Simulation summary

1. 2H-aluminum nitride, defect pair of an Y atom occupying an Al lattice site and a missing Al atom (YAl–VAl), net spin 2 μB at charge -1 and 1 μB at charge -2, in a metastable form at charge -1: r2SCAN (remark: such barriers missed their lab check, and real ones can be far lower) Marcus capture barrier (hole capture at charge -2) 0.58 eV
2. diamond cubic silicon (Fd-3m), defect pair of a substitutional N impurity and a Si vacancy (NSi–VSi), net spin 1 μB at charge 0 and 0 μB at charge -1: HISS (remark: the spin is unsure; other motions may carry the capture; the carrier moves to other atoms on the way, and a lower barrier may exist; such barriers missed their lab check, and real ones can be far lower) Marcus capture barrier (hole capture at charge -1) 0.53 eV
3. alpha-gallium nitride, defect pair of a Ca atom occupying a Ga lattice site and a missing N atom (CaGa–VN), net spin 1 μB at charge +1 and 0 μB at charge 0: r2SCAN (remark: from an extrapolated curve; such barriers missed their lab check, and real ones can be far lower) Marcus capture barrier (electron capture at charge +1) 0.42 eV, classical capture barrier from the configuration-coordinate curves (hole capture at charge 0) 0.04 eV, Marcus capture barrier (hole capture at charge 0) 0.05 eV
4. β-silicon nitride, Hg atom occupying a Si lattice site (HgSi), net spin 2 μB at charge 0 and 1 μB at charge -1: DD-r2SCAN (remark: such barriers missed their lab check, and real ones can be far lower) Marcus capture barrier (hole capture at charge -1) 0.19 eV
5. sapphire (aluminum oxide), Pd atom occupying an Al lattice site (PdAl), net spin 2 μB at charge -1 and 1 μB at charge -2: HSE06 (remark: such barriers missed their lab check, and real ones can be far lower) Marcus capture barrier (electron capture at charge -1) 0.13 eV
6. monoclinic HfO2 (P21/c), Rh on Hf's site, net spin 0 μB at charge -1 and 1 μB at charge -2: HSE06 (remark: the carrier changes its orbital on the way; such barriers missed their lab check, and real ones can be far lower) Marcus capture barrier (electron capture at charge -1) 0.01 eV
7. alpha-quartz silica (P3221), defect pair of a Ga atom occupying a Si lattice site and a H interstitial (Ga_Si–H_i), net spin 1 μB at charge +1 and 0 μB at charge 0: r2SCAN (remark: one charge would lose its carrier to a band; depends on the cell's size; from an extrapolated curve; such barriers missed their lab check, and real ones can be far lower) Marcus capture barrier (hole capture at charge 0) 0.20 eV
8. C (Fd-3m), Be on C's site, net spin 1 μB at charge -1 and 0 μB at charge -2: r2SCAN (remark: the carrier changes its orbital on the way; such barriers missed their lab check, and real ones can be far lower) Marcus capture barrier (hole capture at charge -2) 2.49 eV
9. 4H-silicon carbide (P63mc), Ca atom occupying a Si lattice site (CaSi), on the quasi-cubic site of Si, net spin 2 μB at charge 0 and 1 μB at charge -1: HSE06 (remark: the spin is unsure; the carrier changes its orbital on the way; such barriers missed their lab check, and real ones can be far lower) Marcus capture barrier (electron capture at charge 0) 1.92 eV, Marcus capture barrier (hole capture at charge -1) 0.33 eV
10. zinc-blende indium phosphide, Au atom occupying an In lattice site (AuIn), net spin 3 μB at charge +1 and 2 μB at charge 0: HSE06 (remark: the spin is unsure; such barriers missed their lab check, and real ones can be far lower) Marcus capture barrier (electron capture at charge +1) 2.25 eV, classical capture barrier from the configuration-coordinate curves (hole capture at charge 0) 0.02 eV, Marcus capture barrier (hole capture at charge 0) 0.02 eV
11. monoclinic gallium(III) oxide, As atom occupying an O lattice site (AsO), on the O site with 3 Ga neighbours at a mean 1.91 Å, net spin 0 μB at charge +3 and 1 μB at charge +2, in a metastable form at charge +3: HSE06 (remark: it has rearranged away from the named sites; one charge is never the lowest (negative U); the host also self-traps holes; from an extrapolated curve; such barriers missed their lab check, and real ones can be far lower) Marcus capture barrier (hole capture at charge +2) 0.05 eV
12. zinc-blende SiGe, W interstitial (W_i), an ordered alloy, net spin 1 μB at charge +1 and 0 μB at charge 0: HISS (remark: other motions may carry the capture; such barriers missed their lab check, and real ones can be far lower) Marcus capture barrier (electron capture at charge +1) 1.32 eV
13. monoclinic HZO (Pc), Cu atom occupying a Hf lattice site (CuHf), net spin 2 μB at charge -1 and 1 μB at charge -2: r2SCAN (remark: such barriers missed their lab check, and real ones can be far lower) Marcus capture barrier (electron capture at charge -1) 1.65 eV
14. monoclinic IGZO (P2/m), F interstitial (F_i), with its cations ordered, net spin 1 μB at charge 0 and 0 μB at charge -1: HISS (remark: one vibration describes it poorly; from an extrapolated curve; such barriers missed their lab check, and real ones can be far lower) Marcus capture barrier (electron capture at charge 0) 0.09 eV, classical capture barrier from the configuration-coordinate curves (hole capture at charge -1) 0.00 eV, Marcus capture barrier (hole capture at charge -1) 0.02 eV
15. bixbyite In2O3 (Ia-3), Al on In's site, on the In site with 6 O neighbours at a mean 2.18 Å, net spin 1 μB at charge +1 and 0 μB at charge 0, in a metastable form at charge +1: HSE06 (remark: from an extrapolated curve; such barriers missed their lab check, and real ones can be far lower) Marcus capture barrier (electron capture at charge +1) 0.46 eV
16. tetragonal hafnium silicate (I41/amd), missing Si atom (VSi), net spin 2 μB at charge -2 and 1 μB at charge -3: r2SCAN (remark: one charge is never the lowest (negative U); the spin is unsure; the carrier changes its orbital on the way; the carrier moves to other atoms on the way, and a lower barrier may exist; such barriers missed their lab check, and real ones can be far lower) Marcus capture barrier (electron capture at charge -2) 2.13 eV